Computed values

Within HSE06 + one-dimensional multiphonon theory, a C vacancy (V_C) in 3C-silicon carbide (spin magnetic moments of 0 and 1 μB in charge states +2 and +1, respectively) (remark: from an extrapolated curve; other routes probably dominate; such values missed their lab check badly, and real capture can be far faster) is found to have a direct non-radiative multiphonon capture cross-section for electrons at 300 K, defect initially in charge state +2 of 2.1e-18 cm², a direct non-radiative multiphonon capture cross-section for electrons at 150 K, defect initially in charge state +2 of 4.8e-18 cm², a direct non-radiative multiphonon capture cross-section for electrons at 450 K, defect initially in charge state +2 of 1.2e-18 cm², a direct multiphonon electron capture coefficient at 300 K for the defect in charge state +2 of 4.4e-11 cm³/s and an activation energy of the electron capture cross-section near 300 K, charge state +2 of -0.03 eV. As on the Ga site (As_Ga) in CuAu-I ordered InGaAs2 in P-4m2, No. 115 (spin magnetic moments of 1 and 0 μB in charge states +1 and 0, respectively) was studied in HISS + one-dimensional multiphonon theory with HSE06 coupling (remark: such values missed their lab check badly, and real capture can be far faster), where its direct non-radiative multiphonon capture cross-section for electrons at 300 K, defect initially in charge state +1 equals 1.2e-13 cm². Within DD-r2SCAN + one-dimensional multiphonon theory with HSE06 coupling, a defect pair of a Zn dopant on a Ga site and a N vacancy (Zn_Ga–V_N) in wurtzite gallium nitride in P63mc, No. 186 (spin magnetic moments of 0 and 1 μB in charge states +2 and +1, respectively) (remark: one charge is never the lowest (negative U); from an extrapolated curve; other routes probably dominate; such values missed their lab check badly, and real capture can be far faster) is found to have a direct non-radiative multiphonon capture cross-section for electrons at 300 K, defect initially in charge state +2 of 2.8e-19 cm². A Ta interstitial defect (Ta_i) in alpha-alumina in R-3c, No. 167 (spin magnetic moments of 2 and 1 μB in charge states +1 and 0, respectively) was studied in DD-r2SCAN + one-dimensional multiphonon theory with HSE06 coupling (remark: from an extrapolated curve; other routes probably dominate; such values missed their lab check badly, and real capture can be far faster), where its direct non-radiative multiphonon capture cross-section for electrons at 300 K, defect initially in charge state +1 equals 4.7e-16 cm².